First-principles data

[r2SCAN+D3(BJ)-ATM] yttrium aluminum chloride (Y4AlCl5) [C2/m], (010) slab, 5.6-Å-thick slab: DOS within ~0.2 eV of EF = 0.729 states/eV per atom
[vdW-DF3-opt2] hafnium nickel aluminum antimonide (Hf2Ni2AlSb) [Fdd2], point defect Sc_Hf, site fraction 1/8: ΔE_sub = 0.14 eV
[r²SCAN] lanthanum rhodium germanide (La2Rh3Ge) [P63/mmc]: DOS within ~0.4 eV of EF = 0.649 states/eV per atom
[PBEsol] platinum tin antimonide (Pt5SnSb) [P4/mmm], point defect Bi_Sb, site fraction 1/4: ΔE_sub = 1.04 eV
[HSE06] dinickel silicide [Fm-3m]: calculated band gap = 0.00 eV [experiment: Ni2Si (Pnma): band gap 0 eV (metallic, no gap)]
[PBEsol] CaNi3Cu2 [P6/mmm], Fe substituting for Ni, 1 in 18: DOS within ~0.4 eV of EF = 0.909 states/eV per atom, spin polarization near EF = -13.75 %, total spin moment per cell = 4.129 μ_B, highest spin magnetic moment among all atomic sites = 2.679 μ_B
[r²SCAN] titanium molybdenum nitride (TiMoN) [I41md], (110) slab, 7.4-Å-thick slab: avg. NN distance rNN = 1.988 Å, distance between the top and bottom atomic planes of the slab = 6.031 Å, min. internuclear distance = 1.852 Å
[r²SCAN] VMo5Ge2 [P-4m2], neutral O interstitial, 32-atom cell: DOS within ~0.4 eV of EF = 0.499 states/eV per atom
[N12] intermetallic Hf2Rh2In [P4/mbm], (100) slab, 3.8-Å-thick slab (remark: doubtful): DOS within ~0.2 eV of EF = 0.850 states/eV per atom
[MS0] 2H-niobium(IV) selenide: DOS within ~0.4 eV of EF = 0.696 states/eV per atom
[PET-OMat-S (machine-learned potential)] intermetallic Ag4Au5Cu [P2/m]: bulk modulus = 112 GPa
[HSE06] lanthanum tin oxide (La6Sn3O2) [I4/mmm], (101) slab, 4.8-Å-thick slab: work function Φ = 2.32 eV